First-principles data

## orthorhombic barium disilicide, -1.6% biaxial strain parallel to (010)
GGA-PBEsol results
energy relative to the unstrained cell: 3.020 meV/atom
mean in-plane stress, positive in tension: -1.126 GPa

## tetragonal LuAs2O4Cl [P4/mmm]
WC results
theoretical smallest direct gap: 1.350 eV

## monoclinic AgHg2GaSe3S [Cm]
HSE results
theoretical smallest direct gap: 0.715 eV

## L12 FePd3, P = 2.5 GPa
r²SCAN results
theoretical band gap: 0.00 eV
experiment: FePd3 (Pm-3m) at ambient pressure: band gap = 0 eV (a metal, no gap)